We ran transition-state theory on HSE06-D3(BJ)//r2SCAN+rVV10 on the reaction O-H* + SiMe2Cl2 → O-SiMe2Cl* + HCl (SiMe2Cl2 = dichlorodimethylsilane) on amorphous SiO2 with 4.1 OH per nm² (1.45 nm² cell, gas at 10 Pa) (remark: r2SCAN+rVV10 missed its lab check on sticking probabilities; one patch of a glass that a learned potential made; the adsorbed and transition states count from slightly different forms of the surface; the reference surface relaxed to a lower form; the slab has a lower form) and found that its Arrhenius activation energy of the reaction from the adsorbed state at 250 °C is 1.14 eV and its log10 k_fwd (k_fwd in s⁻¹, adsorbed reactant) at 250 °C is 0.3. We ran transition-state theory on r2SCAN+rVV10 on the reaction Hf(NMe2)4 → C8H23HfN4* + H* (by C-H scission; Hf(NMe2)4 = tetrakis(dimethylamido)hafnium) at a full inhibitor layer of trimethoxy(propyl)silane (bound by Si(nPr)(OMe)3 → SiC6H15O3* + ½ H2; 1.9 per nm²) on clean (0001) facet of Ru (1.57 nm² cell, gas at 10 Pa) (remark: not checked against measurements; with estimated vibrations) and found that its Arrhenius activation energy of the reaction from the adsorbed state at 250 °C is 1.10 eV, its log10 of the attempt frequency for reaction from the adsorbed state in s⁻¹ at 250 °C is 8.6, its log10 k_fwd (k_fwd in s⁻¹, adsorbed reactant) at 250 °C is -1.9, its log10(k_rev/s⁻¹) at 250 °C is 7.6 and its log10 of the reactive sticking probability at 250 °C is -14.5. We ran transition-state theory on r2SCAN+rVV10 on the reaction C4H12NOSi* + H2O → C4H13NOSi + OH* at a full inhibitor layer of bis(dimethylamino)dimethylsilane (bound by SiMe2(NMe2)2 + H* → SiC4H12N* + C2H7N; 1.8 per nm²) on OH-terminated amorphous Al₂O₃ (7.2 OH nm⁻²) (1.11 nm² cell, gas at 10 Pa) (remark: this method missed its lab check on layers' densities and losses; one patch of a glass that a learned potential made; the slab has a lower form) and found that its Arrhenius activation energy of the reaction from the adsorbed state at 250 °C is 1.10 eV, its log10 of the attempt frequency for reaction from the adsorbed state in s⁻¹ at 250 °C is 12.9, its log10 k_fwd (k_fwd in s⁻¹, adsorbed reactant) at 250 °C is 2.3, its log10(k_rev/s⁻¹) at 250 °C is 12.9 and its log10 of the reactive sticking probability at 250 °C is -7.3. We ran transition-state theory on HSE06-D3(BJ)//r2SCAN+rVV10 on the reaction [CH3O3S]* + Ru(tmm)(CO)3 → [CH3O3S]Ru(tmm)(CO)2* + CO (Ru(tmm)(CO)3 = tricarbonyl(trimethylenemethane)ruthenium) at a full inhibitor layer of methanesulfonic acid (bound by MeSO3H + NH2* → CH3SO3* + NH3; 3.4 per nm²), less one molecule per cell, on amorphous Si₃N₄ surface with 4.3 NH₂ nm⁻² and 4.3 NH nm⁻² (1.16 nm² cell, gas at 10 Pa) (remark: not checked against measurements; an unconfirmed saddle; its edge-sharing tetrahedra may be unusually reactive; one patch of a glass that a learned potential made; the slab has a lower form; with estimated vibrations) and found that its Arrhenius activation energy of the reaction from the adsorbed state at 250 °C is 1.92 eV, its log10 k_fwd (k_fwd in s⁻¹, adsorbed reactant) at 250 °C is -5.0, its log10(k_rev/s⁻¹) at 250 °C is 7.4 and its log10 of the reactive sticking probability at 250 °C is -16.8. We ran transition-state theory on optB88-vdW//r2SCAN+rVV10 on the reaction SiMe3(OMe) → C4H11OSi* + H* (by C-H scission; SiMe3(OMe) = methoxytrimethylsilane) on bare W(110) (1.13 nm² cell, gas at 10 Pa) (remark: r2SCAN+rVV10 missed its lab check on sticking probabilities) and found that its Arrhenius activation energy of the reaction from the adsorbed state at 250 °C is 0.32 eV, its log10 k_fwd (k_fwd in s⁻¹, adsorbed reactant) at 250 °C is 9.4, its log10(k_rev/s⁻¹) at 250 °C is 0.6 and its log10 of the reactive sticking probability at 250 °C is -1.0. When the reaction [C2H3O2]* + MoOCl4 → Cl* + [C2H3O2]MoOCl3* at a full inhibitor layer of acetic acid (bound by AcOH → C2H3O2* + ½ H2; 5.6 per nm²) on clean (100) surface of TiN (1.78 nm² cell, gas at 10 Pa) is calculated with transition-state theory on r2SCAN+rVV10 (remark: not checked against measurements; an unconfirmed saddle; each molecule is taken to wait as the bound ion; the adsorbed precursor is ionized, so this holds only at about one per cell; with estimated vibrations), the Arrhenius activation energy of the reaction from the adsorbed state at 400 °C is 2.19 eV, the log10 of the attempt frequency for reaction from the adsorbed state in s⁻¹ at 400 °C is 10.9, the log10 k_fwd (k_fwd in s⁻¹, adsorbed reactant) at 400 °C is -5.5 and the log10 of the forward rate per site in s⁻¹ at 400 °C, ignoring the reverse reaction is -5.5. We ran transition-state theory on ωB97M-V//r2SCAN+rVV10 on the reaction Ru(chd)(CO)3 → Ru(chd)(CO)2* + CO (Ru(chd)(CO)3 = tricarbonyl(1,3-cyclohexadiene)ruthenium) on OH-terminated amorphous HfO₂ (6.7 OH nm⁻²) (1.19 nm² cell, gas at 10 Pa) (remark: r2SCAN+rVV10 missed its lab check on sticking probabilities; one patch of a glass that a learned potential made) and found that its Arrhenius activation energy of the reaction from the adsorbed state at 250 °C is 1.51 eV, its log10 k_fwd (k_fwd in s⁻¹, adsorbed reactant) at 250 °C is -1.7, its log10(k_rev/s⁻¹) at 250 °C is 9.0 and its log10 of the reactive sticking probability at 250 °C is -9.8.